First-principles data

We ran LDA on the neutral point defect Ga_P (site 3 of 6) in AsGa₂In₂P₃ in Pm (relative to the pure elements, supercell of 32 atoms) (remark: doubtful: it includes the strain energy of another functional's geometry) and found that its energy of formation is 1.8 eV.
When C₅Ta₄Zr in I4/mmm is calculated with PBEsol, the density of states within about 0.2 eV of the Fermi energy is 0.302 states/eV per atom, the arithmetic mean of the Voigt and Reuss shear moduli is 223.1 GPa, the Young's modulus (Voigt–Reuss–Hill average) is 543.3 GPa, the elastic constant C11 is 600.0 GPa, the elastic constant C12 is 234.3 GPa and the elastic constant C13 is 123.4 GPa. When C5Ta4Zr (Fm-3m) is measured, the shear modulus is 178 GPa (298 K, about 91% dense) and the Young's modulus is 406.4 GPa (298 K, about 91% dense).
We ran TPSS on a neutral Cd-on-In antisite (site 2 of 2) in CdIn2SnO6 in R3 (30-atom cell, from the pure elements) (remark: doubtful: it includes the strain energy of another functional's geometry) and found that its energy of formation is 3.0 eV.
We ran r2SCAN on the point defect W_Ta (site 2 of 2) in C₆Ta₃Ti₂V in P-1 (1/6 substitution) and found that its density of states within about 0.4 eV of the Fermi energy is 0.352 states/eV per atom.
We ran r2SCAN on Pd₅Sn(010) in C2/m (8.0 Å slab) and found that its density of states within about 0.2 eV of the Fermi energy is 0.690 states/eV per atom.
We ran r2SCAN on Ga₂PtZr(001) in Pnma (4.9 Å slab) and found that its surface formation energy is 1.7 J/m².
When the point defect Pb_Al (site 4 of 5) in AgAl₇La₂ in P4mm (1/28 substitution) is calculated with SCAN+rVV10, the density of states within about 0.4 eV of the Fermi energy is 0.374 states/eV per atom.
We ran PBEsol on CrLi₂NaO₄(100) in I-42m (5.0 Å slab) and found that its work function Φ is 3.7 eV.